Crystal	System	Method	Remark	Result
the aqueous cleavage of the Si-F bond of Si(OH)F2-F by water	3 further explicit waters, in pure water, associative path	DLPNO-CCSD(T)/CBS//B3LYP-D4 plus ωB97M-V/SMD solvation	this method missed its lab check	Gibbs energy barrier at 25 °C (largest rise from the reactants or any minimum reached first) 45.3 kJ/mol; log10 of the Eyring rate per bond in s⁻¹ (25 °C, in pure water) 4.9
Ge(GeH3)2(OH)-GeH3 + HO2⁻ reaction (aqueous Ge-Ge oxidation, cluster model of Ge)	3 further explicit waters, etchant at 1 mol/L, an alternative to the lowest path found, multistep oxidation	r2SCAN-D4/SMD//B3LYP-D4	this method missed its lab check; rough, as a constrained structure stands in for a saddle; ωB97M-V's barriers for Ge and SiGe are far above those from measured etch rates	Gibbs energy barrier at 25 °C (largest rise from the reactants or any minimum reached first) 38.5 kJ/mol
NH2O⁻-induced Si–O bond scission in Si(CH3)3–OSiH3 (low-k OSG cluster model) in aqueous solution	3 further explicit waters, etchant at 1 mol/L, associative path	PBE0-D3(BJ)/SMD//B3LYP-D4	this method missed its lab check	Gibbs energy barrier at 25 °C (largest rise from the reactants or any minimum reached first) 65.1 kJ/mol; log10 of the Eyring rate per bond in s⁻¹ (25 °C, 1 mol/L of etchant) 1.4
cleavage of the Si–N bond of Si(NH2)2-NH in cyclic Si(NH2)2NH(SiH2NH), a cluster model for silicon nitride, by aqueous HF2⁻	3 further explicit waters, etchant at 1 mol/L, associative path	PBE0-D3(BJ)/SMD//B3LYP-D4	this method missed its lab check; ωB97M-V's Si-N barriers are far below those from measured etch rates	Gibbs energy barrier at 25 °C (largest rise from the reactants or any minimum reached first) 43.0 kJ/mol; log10 of the Eyring rate per bond in s⁻¹ (25 °C, 1 mol/L of etchant) 5.3
aqueous-phase scission of the silicon–oxygen bond in Si(OH)3-OSi(OH)3 (a molecular model for SiO2) by the OH⁻ ion	2 further explicit waters, etchant at 1 mol/L, associative path	ωB97M-V/C-PCM//B3LYP-D4	this method missed its lab check	Gibbs energy barrier at 25 °C (largest rise from the reactants or any minimum reached first) 44.8 kJ/mol; log10 of the Eyring rate per bond in s⁻¹ (25 °C, 1 mol/L of etchant) 4.9
Si-F hydrolysis (aq., NH3-assisted, Si(SiH3)3-F cluster for post-halogen-etch Si)	3 further explicit waters, etchant at 1 mol/L, associative path	ωB97M-V/C-PCM//B3LYP-D4	this method missed its lab check	Gibbs energy barrier at 25 °C (largest rise from the reactants or any minimum reached first) 37.1 kJ/mol; log10 of the Eyring rate per bond in s⁻¹ (25 °C, 1 mol/L of etchant) 6.3
the aqueous cleavage of the Ge-Sn bond of GeF3-SnH3 (a cluster model of GeSn) by water	3 further explicit waters, in pure water, an alternative to the lowest path found, associative path	ωB97M-V/C-PCM//B3LYP-D4	this method missed its lab check	Gibbs energy barrier at 25 °C (largest rise from the reactants or any minimum reached first) 184.9 kJ/mol
aqueous cleavage of the Si-N bond of Si(NH2)3-N(SiH3)2 (a cluster model of silicon nitride) by water (helped by NH4⁺)	3 further explicit waters, etchant at 1 mol/L, an alternative to the lowest path found, associative path	PBE0-D3(BJ)/SMD//B3LYP-D4	this method missed its lab check; ωB97M-V's Si-N barriers are far below those from measured etch rates	Gibbs energy barrier at 25 °C (largest rise from the reactants or any minimum reached first) 84.4 kJ/mol
H3O⁺-assisted Si–O bond cleavage by HF in the low-k organosilicate cluster model Si(OSiH3)(CH3)2-OSiH3 in aqueous solution	3 further explicit waters, etchant at 1 mol/L, its parts already together, direct path with no adduct	r2SCAN-D4/SMD//B3LYP-D4	this method missed its lab check	Gibbs energy barrier at 25 °C (largest rise from the reactants or any minimum reached first) 77.9 kJ/mol; log10 of the Eyring rate per bond in s⁻¹ (25 °C, 1 mol/L of preassociated etchant) -0.8
oxidation of the Si–C bond in SiF3-CH3 (a cluster model of a low-k organosilicate dielectric) by aqueous H2SO5	3 further explicit waters, etchant at 1 mol/L, its parts already together, an alternative to the lowest path found, one-step oxidation	PBE0-D3(BJ)/SMD//B3LYP-D4	this method missed its lab check	Gibbs energy barrier at 25 °C (largest rise from the reactants or any minimum reached first) 146.7 kJ/mol
the aqueous cleavage of the Si-N bond of Si(NHSiH3)(OH)2-NHSiH3 (a cluster model of silicon nitride) by H3PO4	3 further explicit waters, etchant at 1 mol/L, associative path	PBE0-D3(BJ)/SMD//B3LYP-D4	this method missed its lab check; ωB97M-V's Si-N barriers are far below those from measured etch rates	Gibbs energy barrier at 25 °C (largest rise from the reactants or any minimum reached first) 41.2 kJ/mol; log10 of the Eyring rate per bond in s⁻¹ (25 °C, 1 mol/L of etchant) 5.6
aqueous oxidation of the Si-Si bond of SiF-Si at a corner of a ten-atom cage cut from silicon and capped with H, as on a (111) face (a cluster model of silicon) by H2O2	3 further explicit waters, etchant at 1 mol/L, multistep oxidation	PBE0-D3(BJ)/SMD//B3LYP-D4	this method missed its lab check	Gibbs energy barrier at 25 °C (largest rise from the reactants or any minimum reached first) 74.0 kJ/mol; log10 of the Eyring rate per bond in s⁻¹ (25 °C, 1 mol/L of etchant) -0.2
H2F3⁻-mediated Si–N bond breaking in the Si(NHSiH3)2(OH)-NHSiH3 cluster model of silicon nitride in water	3 further explicit waters, etchant at 1 mol/L, an alternative to the lowest path found, associative path	r2SCAN-D4/SMD//B3LYP-D4	this method missed its lab check; ωB97M-V's Si-N barriers are far below those from measured etch rates	Gibbs energy barrier at 25 °C (largest rise from the reactants or any minimum reached first) 38.1 kJ/mol
splitting of the Ge-H bond of the SiGe model compound GeH(SiH3)(OH)-H by the F⁻ anion in water	3 further explicit waters, etchant at 1 mol/L, associative path	r2SCAN-D4/SMD//B3LYP-D4	this method missed its lab check; rough, as its top isn't a saddle; ωB97M-V's barriers for Ge and SiGe are far above those from measured etch rates	Gibbs energy barrier at 25 °C (largest rise from the reactants or any minimum reached first) 136.5 kJ/mol; log10 of the Eyring rate per bond in s⁻¹ (25 °C, 1 mol/L of etchant) -11.1
Si–Ge bond oxidation by H2O2 in aqueous solution for the Si(OSiH3)3-GeH3 cluster model of SiGe beneath its native oxide	3 further explicit waters, etchant at 1 mol/L, a second alternative to the lowest path found, one-step oxidation	ωB97M-V/C-PCM//B3LYP-D4	this method missed its lab check; ωB97M-V's barriers for Ge and SiGe are far above those from measured etch rates	Gibbs energy barrier at 25 °C (largest rise from the reactants or any minimum reached first) 122.3 kJ/mol
Si-Si bond cleavage in Si(SiH3)F2-SiH3 (a cluster model of silicon) by HF in aqueous solution	1 further explicit water, etchant at 1 mol/L, direct path with no adduct	DLPNO-CCSD(T)/CBS//B3LYP-D4 plus ωB97M-V/SMD solvation	this method missed its lab check	Gibbs energy barrier at 25 °C (largest rise from the reactants or any minimum reached first) 129.5 kJ/mol; log10 of the Eyring rate per bond in s⁻¹ (25 °C, 1 mol/L of etchant) -9.9
aqueous-phase oxidation of GaCl2(H2O)-AsH2 (a model cluster for GaAs) with H2O2 at the Ga-As bond	3 further explicit waters, etchant at 1 mol/L, multistep oxidation	PBE0-D3(BJ)/SMD//B3LYP-D4	this method missed its lab check; B3LYP-D4 and ωB97M-V disagree, so the saddle may be misplaced; the metal has fewer neighbors than in many solids, so may react far more easily than its film; the metal may hold too few waters; ωB97M-V's barriers on metals are below measured ones	Gibbs energy barrier at 25 °C (largest rise from the reactants or any minimum reached first) 76.1 kJ/mol; log10 of the Eyring rate per bond in s⁻¹ (25 °C, 1 mol/L of etchant) -0.5
the aqueous cleavage of the Ge-Si bond of Ge(OSiH3)3-SiH3 (a cluster model of SiGe under its native oxide) by F⁻	3 further explicit waters, etchant at 1 mol/L, an alternative to the lowest path found, associative path	PBE0-D3(BJ)/SMD//B3LYP-D4	this method missed its lab check; rough, as a constrained structure stands in for a saddle; ωB97M-V's barriers for Ge and SiGe are far above those from measured etch rates	Gibbs energy barrier at 25 °C (largest rise from the reactants or any minimum reached first) 169.5 kJ/mol
the aqueous cleavage of the B-F bond of [B(OH)2F-F]⁻ by OH⁻	3 further explicit waters, etchant at 1 mol/L, dissociative path	ωB97M-V/C-PCM//B3LYP-D4	this method missed its lab check; continuum solvation is poor at so high a charge	Gibbs energy barrier at 25 °C (largest rise from the reactants or any minimum reached first) 72.8 kJ/mol; log10 of the Eyring rate per bond in s⁻¹ (25 °C, 1 mol/L of etchant) 0.0
aqueous GeH(OH)2-SiH3 + HF reaction (Ge–Si cleavage, SiGe cluster model)	3 further explicit waters, etchant at 1 mol/L, an alternative to the lowest path found, associative path	ωB97M-V/C-PCM//B3LYP-D4	this method missed its lab check; ωB97M-V's barriers for Ge and SiGe are far above those from measured etch rates	Gibbs energy barrier at 25 °C (largest rise from the reactants or any minimum reached first) 173.5 kJ/mol
the aqueous cleavage of the Si-N bond of Si(OH)2-NH in the ring Si(OH)2NH(SiH2NH)3 (a cluster model of silicon nitride) by F⁻	3 further explicit waters, etchant at 1 mol/L, an alternative to the lowest path found, associative path	ωB97M-V/C-PCM//B3LYP-D4	this method missed its lab check; ωB97M-V's Si-N barriers are far below those from measured etch rates	Gibbs energy barrier at 25 °C (largest rise from the reactants or any minimum reached first) 75.4 kJ/mol
the aqueous cleavage of the Si-O bond of SiF3-OSi(OH)3 (a cluster model of SiO2) by water (helped by NH4⁺)	3 further explicit waters, etchant at 1 mol/L, an alternative to the lowest path found, associative path	LC-ωPBE-D3(BJ)/SMD//B3LYP-D4	this method missed its lab check	Gibbs energy barrier at 25 °C (largest rise from the reactants or any minimum reached first) 44.3 kJ/mol
the aqueous cleavage of the Si-O bond of Si(OH)F2-OSi(OH)3 (a cluster model of SiO2) by water	3 further explicit waters, in pure water, associative path	ωB97M-V/SMD//B3LYP-D4	this method missed its lab check	Gibbs energy barrier at 25 °C (largest rise from the reactants or any minimum reached first) 37.4 kJ/mol; log10 of the Eyring rate per bond in s⁻¹ (25 °C, in pure water) 6.2
Si-Si bond-breaking attack of HF2⁻(aq) on the SiHF2-SiH3 cluster model of silicon	3 further explicit waters, etchant at 1 mol/L, associative path	r2SCAN-D4/SMD//B3LYP-D4	this method missed its lab check	Gibbs energy barrier at 25 °C (largest rise from the reactants or any minimum reached first) 56.1 kJ/mol; log10 of the Eyring rate per bond in s⁻¹ (25 °C, 1 mol/L of etchant) 3.0